First-principles data

Within non-SCC DFTB (tight binding), 2H-SiC (initialized in the wurtzite phase) is found to have an energy relative to the P63mc structure of 10.78 meV/atom.